Ni3Pt2 (Pm, monoclinic) by DFT-r2SCAN => net moment 0.64 μB per atom
Fe15Pd (Pm-3m, cubic) by DFT-r2SCAN => net moment 2.54 μB per atom